Within PBEsol + Boltzmann transport with a constant mean free path, NbSe3 (P21/m) (r2SCAN structure, axes b < a < c) (remark: not checked against measurements; without dispersion, so weakly bound layers or chains may lie too far apart) is found to have an orbital MR (B ⊥ I, Bλ = 100 T nm, three-axis average) of 2.9 %, an orbital MR (B ⊥ I, Bλ = 1000 T nm, three-axis average) of 160 %, a longitudinal orbital MR ratio [ρ(B) − ρ(0)]/ρ(0) at Bℓ = 100 T nm, three-axis mean of 1.2 % and a longitudinal orbital MR ratio [ρ(B) − ρ(0)]/ρ(0) at Bℓ = 1000 T nm, three-axis mean of 25 %. An O atom (bonded to 1 Ga and 2 Zn; to 1 In, 1 Ga and 1 Zn without the defect; 2.87 Å from the defect) at interstitial H (charge -1; as a hydroxyl; nearest metals Zn at 2.4 Å, Ga at 2.6 Å, In at 2.6 Å, In at 2.7 Å and Ga at 2.9 Å) in a-InGaZnO₄ (low density, 5.24 g/cc) was studied in DFT-r2SCAN (remark: such values missed their lab check; a learned potential made the glass; metals trap two of the electrons, and in HSE06 such forms are almost never as stable as charge +1; the sign means little, as η is near 1), where its ¹⁷O quadrupole coupling constant (C_Q) equals -3.78 MHz and its EFG asymmetry parameter η equals 0.98. Within HISS, substitutional iridium in germanium (net spin moment: 1 μB for charge 0, 0 μB for charge -1) (remark: the spin is unsure; such values missed their lab check) is found to have a full width at half maximum of the emission band at 0 K for electron capture at charge 0 of 0.10 eV and a luminescence band width at 0 K for capture of a hole by the defect with charge -1 of 0.11 eV. Within DFT-r2SCAN, an In atom (bonded to 7 O; to 6 O without the defect; 2.63 Å from the defect) at interstitial H (charge -1; as a hydroxyl; nearest metals Ga at 2.5 Å, Ga at 2.6 Å, Ga at 2.6 Å, Ga at 2.6 Å and In at 2.6 Å) in amorphous 1:2:1 indium-gallium-zinc oxide (remark: such values missed their lab check, which had only other elements; a learned potential made the glass; metals trap two of the electrons, and in HSE06 such forms are almost never as stable as charge +1) is found to have a ¹¹⁵In nuclear quadrupole coupling constant (C_Q) of 238 MHz and an EFG asymmetry parameter η of 0.58. Within DFT-r2SCAN, ruthenium on the gallium site in gallium(III) arsenide (remark: this charge state isn't settled) is found to have a ruthenium Bader net charge at a total defect charge of -1 of 0.01 e. Within ωB97M-V//ωB97X-D3(BJ), the process e⁻ + V(OH) → V⁻ + OH (DEA, gas phase) (remark: not checked against measurements) is found to have a reaction threshold energy from thermochemistry at 0 K of 3.84 eV. HCHO adsorbate on a clean RuAl(110) substrate (adsorbed as the whole molecule, 1.00 per square nanometre) was studied in r²SCAN+rVV10, where its shortest O(adsorbate)-Ru(surface) bond length equals 2.24 Å, its shortest C(adsorbate)-Ru(surface) bond length equals 2.14 Å, its shortest O(adsorbate)-Al(surface) bond length equals 1.89 Å, its shortest H(adsorbate)-Ru(surface) bond length equals 1.78 Å, its largest change in d(C–O) from the free to the adsorbed molecule equals 0.173 Å and its largest change in d(C–H) from the free to the adsorbed molecule equals 0.123 Å. Within transition-state theory on r²SCAN+rVV10, a single Mo adatom on Cu(111) with Pb in a quarter of its top layer (remark: not checked against measurements; the adatom is metastable, as it's lower once it enters or rearranges the surface; functionals disagree on its spin; the added element's arrangement is assumed) is found to have an adatom hop rate per path along the easy diffusion direction at 25 °C of 9300 s⁻¹, an adatom hop rate per path along the easy diffusion direction at 100 °C of 440000 s⁻¹, an adatom hop rate per path along the easy diffusion direction at 250 °C of 3.6e+07 s⁻¹ and an adatom hop rate per path along the easy diffusion direction at 400 °C of 4.1e+08 s⁻¹. the reactant complex of the gas-phase reaction MoH2Cp2 + C6H5OH → MoH(OC6H5)Cp2 + H2 (singlet; second reactant: a molecular model of a phenolic hydroxyl; surface modeled: an oxidised carbon mask, or a resist) was studied in ωB97X-D3(BJ), where its H–H distance (bond formed in the reaction) equals 1.82 Å and its MBO(H–H) for the bond made in the reaction equals 0.05. Within r²SCAN-D4//ωB97X-D3(BJ), gaseous Al(NEt2)2 (name: bis(diethylamido)aluminium) (remark: not checked against measurements) is found to have an ionisation energy (vertical) of 6.76 eV, a first adiabatic ionization energy of 5.58 eV, an EA_vert of 0.48 eV, an adiabatic EA of 1.06 eV and an anion VDE of 1.37 eV. The band of the antisymmetric Si-H stretch of SiH2 bonded to Ge and Si (mixed with the Si-H stretch of SiH2 bonded to Si; one mode per cell) at the reacting site after the step Si2H6(g) → Si2H5* + H* (at the two atoms of one dimer (bare Si and bare Ge)) on clean (2 × 1) Si(001) surface (computational cell 2.4 nm² in area) was studied in r²SCAN+rVV10 (remark: not checked against measurements; this method's intensities are noisy on Si and Ge, and weak ones by twofold or more; the product may have lower forms), where its IR band intensity per simulation cell (electric field along the surface normal) equals 1.8 km/mol. Within r²SCAN+rVV10, isolated hafnium adatom on an unsupported 2H-MoSe₂ monolayer (remark: the same atoms are lower as another defect; such values missed their lab check) is found to have a trap level E_t − E_v (1+/0) of 0.84 eV, a trap depth E_c − E_t (1+/0) of 0.73 eV, an ε(+1/0) vs. vacuum of -4.74 eV, a trap level E_t − E_v (0/1-) of 1.60 eV, a trap depth E_c − E_t (0/1-) of -0.03 eV and an ε(0/-1) vs. vacuum of -3.98 eV. Within DD-RSH-CAM + a hydrogenic model with r²SCAN's band mass, interstitial hydrogen in cassiterite (stannic oxide) (remark: the host's gap may be too wide; this method missed its lab check) is found to have a trap level E_t − E_v (1+/0) of 4.12 eV and a trap depth E_c − E_t (1+/0) of 0.03 eV. a neutral Kr atom interacting with a neutral Pb atom in vacuum (lowest-energy electronic solution found, vs. two non-interacting atoms) was studied in scalar-relativistic MP2 (remark: not checked against measurements), where its interaction energy ΔE_int at 0.5 Å equals 3503.7 eV, its interaction energy ΔE_int at 0.6 Å equals 1907.6 eV, its interaction energy ΔE_int at 0.7 Å equals 1123.2 eV, its interaction energy ΔE_int at 0.8 Å equals 686.5 eV, its interaction energy ΔE_int at 0.9 Å equals 426.6 eV and its interaction energy ΔE_int at 1 Å equals 271.2 eV. gaseous WSF2⁻ (doublet, anion of: difluorosulfidotungsten) was studied in ωB97M-V//ωB97X-D3(BJ), where its ΔE_elec (quartet − doublet) equals 0.34 eV. Interstitial H at the antiphase boundary on (110) in GaP (F-43m) (after sliding sideways from the ideal structure, charge +1) was studied in r²SCAN (VASP), where its net atomic charge of H from Bader analysis, lowest-energy site in the fault equals -0.4 e, its closest hydrogen–gallium contact at the energetically preferred site inside the fault equals 1.642 Å, its Bader charge on H in the bulk-like region far from the fault equals -0.5 e and its smallest hydrogen–phosphorus separation well away from the fault equals 1.421 Å.